formula, space group, method, result
Tl6I5Br, "C2/m, #12", r2SCAN shifted to the HSE06 gap + spin-orbit coupling, refractive index at long wavelengths 2.45; electronic permittivity 6.00; refractive index at 589 nm 2.76; birefringence at long wavelengths 0.011; birefringence at 589 nm 0.017; onset of direct absorption at 1 per μm 2.34 eV
Zr2FeNiIr2Al2, P-4m2, r²SCAN, plasma frequency 3.69 eV; rms Fermi velocity 4.49 ×10⁵ m/s; resistivity times mean free path 17.0 ×10⁻¹⁶ Ω m²; lowest plasma frequency 2.89 eV; highest plasma frequency 4.03 eV; resistivity times mean free path along best axis 14.5 ×10⁻¹⁶ Ω m²
Fe8Al3, R-3m, r²SCAN, net moment 1.8 μB per atom
Ag2AlGeSe4, I-4, r2SCAN+rVV10, net moment 0.1 μB per atom
Na2NdPmTe4, "P2/m, #10", r2SCAN+rVV10, energy of formation -1.6 eV per atom
K2BaI4, "C2/m, #12", r2SCAN+rVV10, quadrupole coupling size (Ba) 31.9 MHz; highest NQR line (Ba) 16.8 MHz
La2Ni2Al, Cmmm, r²SCAN, plasma frequency 3.85 eV; rms Fermi velocity 4.49 ×10⁵ m/s; resistivity times mean free path 15.6 ×10⁻¹⁶ Ω m²; lowest plasma frequency 2.80 eV; highest plasma frequency 4.53 eV; resistivity times mean free path along best axis 11.8 ×10⁻¹⁶ Ω m²
Dy5C2Br9, "P2_1/c, #14", r2SCAN+rVV10, electron mass (at 17° from the normal to the ab plane) 2.7 m_e; electron mass (at 17° from a) 20 m_e